LaH₂I [R3̄m], sheet, 2 ML | r2SCAN+D3(BJ) | calculated band gap: 2.59 eV